Simulation summary

Within DFT (r2SCAN), Sc<sub>6</sub>Ru<sub>4</sub>FeCo [P4/mmm] (superlattice period 1 + 1) is found to have a calculated band gap E<sub>g</sub> of 0.00 eV.
Within MS2, Rh<sub>2</sub>PtTi<sub>4</sub> [R-3m] is found to have a near-Fermi-level density of states (DOS, window half-width ≈ 0.4 eV) of 1.109 states/eV per atom.
ScCu<sub>2</sub> [Imma] was studied in DFT (PBEsol), where its near-Fermi-level density of states (DOS, window half-width ≈ 0.4 eV) equals 0.671 states/eV per atom.
Within PBEsol+DMFT, MoWPt<sub>4</sub>Co<sub>2</sub> [C2/m] (superlattice period 2 + 2) is found to have a largest paramagnetic-state d-shell local moment at long times of 0.504 Bohr magnetons, a largest unscreened (instantaneous) d-shell local moment of 1.791 Bohr magnetons and a ratio of the quasiparticle effective mass to the band mass of 1.420.